Calculated properties

PBEsol gives MnBaAs (space group P4/nmm) a density ρ of 5.718 g/cm^3, a mean NN distance of 2.664 Å, a cell parameter a of 3.891 Å, a lattice parameter c of 10.25 Å and an average nearest-neighbor distance at the 4-coordinate As site of 2.402 Å.
rev-vdW-DF2 gives Sb2S2Se (space group R-3m) a formation energy per atom of -0.30 eV atom⁻¹.
HSE06 predicts that AlGa3N2Sb2 (space group Cmm2) has a near-Fermi-level density of states (DOS, window half-width ≈ 0.2 eV) of 0.195 states/eV per atom.
SevenNet-0 (machine-learned potential) predicts that In4BSb5 (space group R3m) has a formation energy per atom of 0.14 eV atom⁻¹.
PBEsol gives InCd2Co4Mn (space group Pmmm) (keeping the MnCo4Al2In lattice) a mean NN distance of 2.436 Å and an average nearest-neighbor distance at the 14-coordinate Cd site of 2.672 Å.
rVV10 gives HfPtSSe3 (space group P3m1) a cell volume per atom of 23.6 Å3/atom.
SG4 predicts that Cs2SeF4Cl2 (space group I4/m) has a mh* (harmonic average over directions) of 3.811 m_0.
HSE06 gives HgMgNaSb (space group F-43m) a calculated direct gap Eg,dir of 0.722 eV.